Calculations on the oxygen vacancy near the interface between nitrided SiO2 and the polar faces of 4H-SiC (nitrided SiO2/4H-SiC(0001) interface 1 (Si face), 4.6 Å into the a-SiO2, site coordinated by 2 Si) with HSE06 (remark: one site in one model; one charge is only metastable; this method missed its lab check; includes rebonding) yield a vertical level above valence band of 4H-SiC (charge +1 to 0) of 3.01 eV, a relaxation energy after the vertical transition (charge +1 to 0) of 3.50 eV and a mass-weighted displacement ΔQ between the charge states (+1/0) of 12.2 amu^½ Å.